a Wulff-shaped particle of rock salt (Fm-3m) ZnO (chemical potential of water -1.5 eV, referenced to the energy of a free H2O molecule at 0 K, from bulk and surface energies alone) was studied in one-shot HSE06 on r2SCAN+rVV10 orbitals and geometries (remark: the same calculation in r2SCAN+rVV10 missed its lab check; rough under about 2 nm), where its equivalent sphere diameter below which it is more stable than the wurtzite (P63mc) phase (at that phase's density) equals 1.7 nm.